Computed values

At the r²SCAN level, vanadium (V, which isn't a vacancy) on Al's site in α-AlF3 (R-3c) shows a distance from the V atom to its nearest neighbour, F (charge +1) of 1.83 Å, a displacement of the V atom from the lattice site (charge +1) of 0.01 Å, a distance from the V atom to its nearest neighbour, F (charge 0) of 1.93 Å, a displacement of the V atom from the lattice site (charge 0) of 0.00 Å, a distance from the V atom to its nearest neighbour, F (charge -1) of 2.03 Å and a displacement of the V atom from the lattice site (charge -1) of 0.00 Å.